Calculated properties

antipolar Pbca phase of HfO2 with La substituted on 12.5% of the cation sites and 3.12% of the O sites vacant for charge compensation, clamped to the polar phase's (001) plane at +2% biaxial strain, in its own lowest orientation, one quasi-random Hf28La4O62 cell by r²SCAN+rVV10 (remark: not checked against measurements) -> shortest pseudocubic lattice parameter 4.994 Å, middle pseudocubic lattice parameter 5.196 Å, maximum pseudocubic lattice parameter 5.374 Å
substitutional Hf on an In site near the amorphous HfO2/amorphous In2O3 interface, 6.6 Å into the amorphous In2O3 from interface 1, at a site bonded to 6 O by HSE06 (remark: one site in one model) -> net spin moment of the cell at charge +1 0.00 μB, shortest bond length of the Hf atom, to O, charge state +1 2.026 Å, IAO charge of the Hf atom, charge state +1 1.64 e
indium zinc oxide (amorphous, 1 In per 5 Zn), Zn atom (bonded to 4 O; 3.21 Å from the defect) at interstitial H (charge -1; as a hydroxyl; nearest metals Zn at 2.5 Å, Zn at 2.5 Å, Zn at 2.6 Å, Zn at 2.7 Å and In at 2.9 Å) by LAK on r²SCAN geometries (remark: such values missed their lab check; a learned potential made the glass; it may ionize in a larger cell; metals trap two of the electrons, and in HSE06 such forms are almost never as stable as charge +1; includes a lasting rearrangement of the glass) -> ⁶⁷Zn quadrupole coupling C_Q (eQV_zz/h) 7.9 MHz
amorphous In-Ga-Zn oxide (In:Ga:Zn = 2:3:1), O atom (neighbours Ga at 1.89 Å (which has 4 O), Zn at 2.02 Å (4 O), Zn at 2.04 Å (4 O), In at 2.13 Å (5 O); 2.64 Å from the defect) at an O vacancy (charge +2; the missing O was bonded to 2 In and 2 Ga; nearest metals Ga at 2.2 Å, In at 2.4 Å, In at 2.5 Å, Ga at 3.0 Å and Ga at 3.3 Å) by LAK ΔSCF on r²SCAN geometries (remark: not checked against measurements; a learned potential made the glass; without the cell's charged background, about 0.2 eV higher per unit of positive charge) -> O 1s core-level binding energy shift relative to the O average in the defect-free film 1.07 eV